Relaxed structures from a DFT study of the reaction H2* + Cl* → HCl* + H* on Si-terminated IrSi(011) (axes b < a < c) precovered with 8.9 Cl per nm²

They can include metastable forms and reference structures, such as a clean host or a free molecule. Learned potentials proposed many of the starting structures, and made any amorphous part.

A slab (Cl14Ir48Si48), relaxed in rev-vdW-DF2 with the first 48 atoms held:
110
Lattice="13.176 0 0 -5.5698 11.9409 0 0 0 22.5" pbc="T T F"
Si 6.923 2.416 6
Si -0.296 2.818 6
Si 2.237 5.401 6
Si 8.194 5.803 6
Si -2.449 8.386 6
Si 3.507 8.788 6
Si 6.04 11.371 6
Si -1.179 11.774 6
Ir 0.398 0.6 6.788
Ir 4.62 2.107 6.788
Ir 8.888 3.585 6.788
Ir -0.066 5.092 6.788
Ir 4.201 6.571 6.788
Ir 8.423 8.078 6.788
Ir -0.485 9.556 6.788
Ir 3.737 11.063 6.788
Ir 6.696 0.194 7.05
Ir 10.963 1.672 7.05
Ir 2.009 3.179 7.05
Ir 6.277 4.657 7.05
Ir -2.677 6.164 7.05
Ir 1.59 7.643 7.05
Ir 5.812 9.15 7.05
Ir -3.096 10.628 7.05
Si 2.703 0.961 7.837
Si 8.66 1.364 7.837
Si 11.193 3.947 7.837
Si 3.973 4.349 7.837
Si 6.506 6.932 7.837
Si -0.713 7.334 7.837
Si 1.82 9.917 7.837
Si 7.777 10.319 7.837
Si 12.434 0.724 8.916
Si 5.215 1.126 8.916
Si 7.747 3.709 8.916
Si 0.528 4.111 8.916
Si 3.061 6.694 8.916
Si 9.018 7.096 8.916
Si -1.625 9.68 8.916
Si 4.331 10.082 8.916
Ir 10.131 0.415 9.704
Ir 1.222 1.894 9.704
Ir 5.444 3.401 9.704
Ir 9.712 4.879 9.704
Ir 0.758 6.386 9.704
Ir 5.025 7.864 9.704
Ir -3.929 9.371 9.704
Ir 0.339 10.849 9.704
Ir 7.525 1.514 9.881
Ir 7.118 5.962 9.881
Ir -2.267 11.932 9.95
Ir -1.365 2.998 9.983
Ir 2.837 4.506 9.987
Ir -1.836 7.492 9.996
Ir 2.447 8.96 9.994
Ir 6.651 10.462 9.963
Si 3.499 2.297 10.745
Si 9.515 2.648 10.746
Si 4.842 5.634 10.742
Si 2.63 11.257 10.713
Si -1.184 5.282 10.788
Si 7.315 8.229 10.774
Si 0.174 8.628 10.762
Si -4.549 11.619 10.769
Si 0.165 2.13 11.841
Si 1.397 5.509 11.847
Si 3.948 8.035 11.841
Si -3.309 8.467 11.829
Si 5.21 11.459 11.825
Si 6.106 2.503 11.898
Si 8.625 5.081 11.862
Si -0.752 11.063 11.859
Ir 6.825 0.274 12.449
Ir 6.321 4.817 12.484
Ir 11.028 1.783 12.594
Ir -2.614 6.27 12.623
Ir 1.646 7.762 12.643
Ir 5.886 9.255 12.576
Ir -3.047 10.745 12.569
Ir 4.17 1.328 12.718
Ir 8.383 2.85 12.747
Ir 2.112 3.306 12.66
Ir -1 8.808 12.778
Ir 3.275 10.298 12.791
Ir 7.542 11.835 12.847
Ir -0.53 4.365 12.854
Ir 3.748 5.835 12.856
Ir 7.963 7.361 12.868
Si 8.912 0.649 13.634
Si 4.468 3.585 13.621
Si 0.985 10.036 13.625
Si 1.948 0.978 13.654
Si 10.357 3.934 13.668
Si -0.388 6.645 13.699
Si 5.773 6.844 13.726
Si 8.079 9.632 13.703
Cl 11.825 0.827 14.719
Cl 9.335 6.613 14.746
Cl 2.506 6.784 14.736
Cl 4.633 9.576 14.69
Cl -2.229 9.762 14.684
Cl 0.881 3.654 14.756
Cl 8.719 0.792 15.683
Cl 2.169 0.866 15.708
Cl 4.785 3.389 15.652
Cl 10.402 3.821 15.735
Cl 0.911 10.128 15.685
Cl -0.516 6.704 15.763
Cl 5.831 6.766 15.788
Cl 7.941 9.676 15.768
